Compound  Symmetry  System  Functional  Remark  Result
monoclinic ordered CuCNSe<sub>0.5</sub>S<sub>0.5</sub>  Pm, #6  1 + 1 superlattice  revTPSS  doubtful: it includes the strain energy of another functional's geometry  ΔE<sub>f</sub> 0.3 eV per atom
cubic ordered Nb<sub>3</sub>Te<sub>0.5</sub>S<sub>0.5</sub>  F4<sub>1</sub>32, #210  2 + 2 superlattice  HSE06  -  volume 17 Å^3/atom
tetragonal CoIr<sub>4</sub>Ni<sub>2</sub>Pt  P-4m2, #115  1 + 1 superlattice  r²SCAN  -  mass per unit volume 18.25 g cm⁻³; average distance from each atom to its closest neighbor 2.605 Å; unit-cell parameter a 3.712 Å; length of lattice vector c 7.529 Å; average nearest-neighbor distance around Co (CN = 12) 2.608 Å; average nearest-neighbor distance around Pt (CN = 12) 2.667 Å
orthorhombic PtGe<sub>2</sub> (platinum digermanide)  Pnnm, #58  -  PBEsol  -  DOS near E<sub>F</sub> (about ±0.4 eV) 0.369 states/eV per atom
cubic ordered PtIn<sub>1.5</sub>Ga<sub>0.5</sub>  Pn-3m, #224  -  LDA  doubtful: it includes the strain energy of another functional's geometry  ΔE<sub>f</sub> -0.4 eV per atom
monoclinic CoIr<sub>3</sub>NiPt  Pm, #6  1 + 1 superlattice  HSE06  -  computed VBM–CBM gap 0.0 eV
YLu  P-3m1  4 + 4 superlattice  optB88-vdW  doubtful: it includes the strain energy of another functional's geometry  ΔE<sub>f</sub> 0.0 eV per atom
trigonal ordered Hf<sub>2</sub>In<sub>0.5</sub>Ga<sub>0.5</sub>C  P-3m1, #164  3 + 3 superlattice  PBEsol  -  ΔE<sub>f</sub> -0.8 eV per atom
orthorhombic GeO<sub>4</sub>Ti  Cmmm, #65  1 + 1 superlattice  rigid-ion Morse (force field)  -  volume 10 Å^3/atom
trigonal ordered Si<sub>0.5</sub>Ge<sub>0.5</sub>S<sub>2</sub>  P-3m1, #164  2 + 2 superlattice  SCAN  doubtful: it includes the strain energy of another functional's geometry  ΔE<sub>f</sub> -0.4 eV per atom
tetragonal Al<sub>2</sub>CuRu  P4/mmm, #123  1 + 1 superlattice  PET-OMat-S (machine-learned potential)  -  bulk modulus B 154 GPa
tetragonal CoNiW<sub>8</sub>  P4/m, #83  1 + 1 superlattice  PET-OMat-S (machine-learned potential)  -  ΔE<sub>f</sub> 0.2 eV per atom
monoclinic Ge<sub>4</sub>NiPt  P2/m, #10  1 + 1 superlattice  LDA  doubtful: it includes the strain energy of another functional's geometry  ΔE<sub>f</sub> -0.3 eV per atom
tetragonal AuWZr<sub>2</sub>  P4/mmm, #123  -  HSE06  doubtful: it includes the strain energy of another functional's geometry  ΔE<sub>f</sub> -0.2 eV per atom
HfScRu  Pmmm  1 + 1 superlattice  r²SCAN  -  volume 19 Å^3/atom
orthorhombic Au<sub>4</sub>CuTi  Amm2, #38  1 + 1 superlattice  mBEEF  doubtful: it includes the strain energy of another functional's geometry  ΔE<sub>f</sub> -0.3 eV per atom